{"formula": "Cd4Te3O11(TeO3)", "sg": "P-1", "xc": "r2SCAN+SOC", "bandgap (r2SCAN, SOC included) [eV]": 2.57}